DFT results

Task: estimate the transition-state theory on rev-vdW-DF2//r2SCAN+rVV10 result for the reaction [C4H10O3Si]H* + HfCl4 → [C4H10O3Si]HfCl3* + HCl at a full inhibitor layer of butyltrihydroxysilane (bound by Si(nBu)(OH)3 → SiC4H11O3* + ½ H2; 5.4 per nm²), less one molecule per cell, on clean W(110) surface (1.48 nm² periodic slab, gas held at 10 Pa) (remark: not checked against measurements; from a constrained structure, not a true saddle; the reference layer relaxed to a lower form; the separated products may be too high; with estimated vibrations).
Answer: log10 of the net rate per site in s⁻¹, ignoring competing reactions (150 °C) -6.0, log10 of the net rate per site in s⁻¹, ignoring competing reactions (250 °C) -5.1 and log10 of the net rate per site in s⁻¹, ignoring competing reactions (350 °C) -4.5

Q: What does transition-state theory on rev-vdW-DF2//r2SCAN+rVV10 give for the reaction Mo(CO)6 → Mo(CO)5* + CO at a full inhibitor layer of butyltrihydroxysilane (bound by Si(nBu)(OH)3 + H* → SiC4H11O2* + H2O; 2.8 per nm²) on amorphous SiO2 with 4.1 OH per nm² (1.45 nm² cell, gas at 10 Pa) (remark: not checked against measurements; from a constrained structure, not a true saddle; one patch of a glass that a learned potential made; the slab has a lower form; with estimated vibrations)?
A: The log10 of the net rate per site in s⁻¹, ignoring competing reactions (150 °C) is -19.4, the log10 of the net rate per site in s⁻¹, ignoring competing reactions (250 °C) is -15.5 and the log10 of the net rate per site in s⁻¹, ignoring competing reactions (350 °C) is -12.9.

Task: estimate the transition-state theory on optB88-vdW//r2SCAN+rVV10 result for the reaction HfCl4 → HfCl3* + Cl* at a full inhibitor layer of trichloro(propyl)silane (bound by Si(nPr)Cl3 → SiC3H7Cl* + 2 Cl*; 1.3 per nm²), less one molecule per cell, on bare Ru(0001) (1.57 nm² cell, gas at 10 Pa) (remark: not checked against measurements; an unconfirmed saddle; the inhibitors move aside, over an unknown barrier; the product can fall back, so it assumes a further step that takes 1 s; with estimated vibrations).
Answer: log10 of the net rate per site in s⁻¹, ignoring competing reactions (150 °C) -0.7, log10 of the net rate per site in s⁻¹, ignoring competing reactions (250 °C) -0.4 and log10 of the net rate per site in s⁻¹, ignoring competing reactions (350 °C) -0.3

Task: estimate the transition-state theory on rev-vdW-DF2//r2SCAN+rVV10 result for the reaction O-[C4H12NSi]* + Ru(EtCp)2 → O-Ru(EtCp)* + [C4H12NSi]EtCp (Ru(EtCp)2 = bis(ethylcyclopentadienyl)ruthenium) at a full inhibitor layer of bis(dimethylamino)dimethylsilane (bound by SiMe2(NMe2)2 + H* → SiC4H12N* + C2H7N; 2.0 per nm²), less one molecule per cell, on β-Si3N4(0001) with 6.0 × 10¹⁴ cm⁻² OH and 6.0 × 10¹⁴ cm⁻² NH (1.50 nm² periodic slab, gas held at 10 Pa) (remark: not checked against measurements; from a constrained structure, not a true saddle; the final products' energy is unknown; the slab has a lower form; with estimated vibrations).
Answer: log10 of the net rate per site in s⁻¹, ignoring competing reactions (150 °C) -62.1, log10 of the net rate per site in s⁻¹, ignoring competing reactions (250 °C) -50.4 and log10 of the net rate per site in s⁻¹, ignoring competing reactions (350 °C) -42.5